scalar-relativistic PBE0 gives a free pair of neutral gallium and strontium atoms (b = 0 trajectory on the lowest electronic state found, as a function of relative translational energy) (remark: not checked against measurements) a classical turning point at 1000 eV of 0.610 angstrom and a classical turning point at 3000 eV of 0.4256 angstrom.

scalar-relativistic MP2 gives a free pair of neutral silver and lanthanum atoms (b = 0 trajectory on the lowest electronic state found, as a function of relative translational energy) (remark: not checked against measurements; less sure, as one determinant describes the pair poorly) a classical turning point at 3 eV of 1.974 angstrom, a classical turning point at 10 eV of 1.747 angstrom and a classical turning point at 30 eV of 1.499 angstrom.

scalar-relativistic r²SCAN gives a free pair of neutral calcium and iodine atoms (b = 0 trajectory on the lowest electronic state found, as a function of relative translational energy) (remark: not checked against measurements) a classical turning point at 1000 eV of 0.608 angstrom and a classical turning point at 3000 eV of 0.4168 angstrom.

scalar-relativistic r²SCAN predicts that an isolated pair of neutral Cl and Bi atoms (lowest electronic state found, head-on collision, by centre-of-mass energy) (remark: not checked against measurements; lacks spin-orbit coupling, which matters here) has a classical turning point at 1 eV of 1.898 angstrom, a classical turning point at 3 eV of 1.823 angstrom, a classical turning point at 10 eV of 1.659 angstrom, a classical turning point at 30 eV of 1.439 angstrom and a classical turning point at 100 eV of 1.144 angstrom.

scalar-relativistic LDA predicts that a free pair of neutral arsenic and tungsten atoms (b = 0 trajectory on the lowest electronic state found, as a function of relative translational energy) (remark: not checked against measurements) has a classical turning point at 300 eV of 0.896 angstrom, a classical turning point at 1000 eV of 0.667 angstrom and a classical turning point at 3000 eV of 0.4937 angstrom.

scalar-relativistic r²SCAN gives a free pair of neutral strontium and lead atoms (b = 0 trajectory on the lowest electronic state found, as a function of relative translational energy) (remark: not checked against measurements) a classical turning point at 300 eV of 0.988 angstrom, a classical turning point at 1000 eV of 0.734 angstrom and a classical turning point at 3000 eV of 0.531 angstrom.

scalar-relativistic MP2 predicts that an isolated pair of neutral F and Cr atoms (lowest electronic state found, head-on collision, by centre-of-mass energy) (remark: not checked against measurements; less sure, as one determinant describes the pair poorly) has a classical turning point at 3000 eV of 0.2395 angstrom.

scalar-relativistic r²SCAN gives a free pair of neutral lutetium and hafnium atoms (b = 0 trajectory on the lowest electronic state found, as a function of relative translational energy) (remark: not checked against measurements) a classical turning point at 300 eV of 0.967 angstrom, a classical turning point at 1000 eV of 0.746 angstrom and a classical turning point at 3000 eV of 0.569 angstrom.

scalar-relativistic MP2 gives a free pair of neutral nickel atoms (b = 0 trajectory on the lowest electronic state found, as a function of relative translational energy) (remark: not checked against measurements) a classical turning point at 30 eV of 1.165 angstrom, a classical turning point at 100 eV of 0.944 angstrom, a classical turning point at 300 eV of 0.732 angstrom, a classical turning point at 1000 eV of 0.527 angstrom and a classical turning point at 3000 eV of 0.3771 angstrom.

scalar-relativistic MP2 predicts that an isolated pair of neutral In and Sb atoms (lowest electronic state found, head-on collision, by centre-of-mass energy) (remark: not checked against measurements) has a classical turning point at 1 eV of 2.095 angstrom, a classical turning point at 3 eV of 1.962 angstrom, a classical turning point at 10 eV of 1.748 angstrom, a classical turning point at 30 eV of 1.507 angstrom and a classical turning point at 100 eV of 1.233 angstrom.

scalar-relativistic ωB97M-V predicts that a free pair of neutral hydrogen and cadmium atoms (b = 0 trajectory on the lowest electronic state found, as a function of relative translational energy) (remark: not checked against measurements) has a classical turning point at 1 eV of 1.290 angstrom, a classical turning point at 3 eV of 1.164 angstrom, a classical turning point at 10 eV of 0.957 angstrom, a classical turning point at 30 eV of 0.737 angstrom, a classical turning point at 100 eV of 0.517 angstrom and a classical turning point at 300 eV of 0.3502 angstrom.

scalar-relativistic ωB97M-V predicts that a free pair of neutral vanadium and yttrium atoms (b = 0 trajectory on the lowest electronic state found, as a function of relative translational energy) (remark: not checked against measurements) has a classical turning point at 1 eV of 1.856 angstrom, a classical turning point at 3 eV of 1.704 angstrom, a classical turning point at 10 eV of 1.501 angstrom, a classical turning point at 30 eV of 1.288 angstrom, a classical turning point at 100 eV of 1.034 angstrom and a classical turning point at 300 eV of 0.806 angstrom.

scalar-relativistic CCSD(T) predicts that a free pair of neutral vanadium and krypton atoms (b = 0 trajectory on the lowest electronic state found, as a function of relative translational energy) (remark: not checked against measurements) has a classical turning point at 1 eV of 2.279 angstrom, a classical turning point at 3 eV of 1.967 angstrom, a classical turning point at 10 eV of 1.656 angstrom, a classical turning point at 30 eV of 1.365 angstrom, a classical turning point at 100 eV of 1.057 angstrom and a classical turning point at 300 eV of 0.807 angstrom.

scalar-relativistic CCSD(T) gives a free pair of neutral cobalt and molybdenum atoms (b = 0 trajectory on the lowest electronic state found, as a function of relative translational energy) (remark: not checked against measurements) a classical turning point at 3000 eV of 0.4202 angstrom.

scalar-relativistic r²SCAN predicts that an isolated pair of neutral Cr and La atoms (lowest electronic state found, head-on collision, by centre-of-mass energy) (remark: not checked against measurements; r2SCAN's free La atom has a configuration that isn't the lowest in CCSD(T)) has a classical turning point at 1 eV of 1.787 angstrom, a classical turning point at 3 eV of 1.694 angstrom, a classical turning point at 10 eV of 1.528 angstrom, a classical turning point at 30 eV of 1.325 angstrom and a classical turning point at 100 eV of 1.074 angstrom.

scalar-relativistic ωB97M-V gives a free pair of neutral molybdenum and bismuth atoms (b = 0 trajectory on the lowest electronic state found, as a function of relative translational energy) (remark: not checked against measurements) a classical turning point at 300 eV of 1.003 angstrom, a classical turning point at 1000 eV of 0.749 angstrom and a classical turning point at 3000 eV of 0.547 angstrom.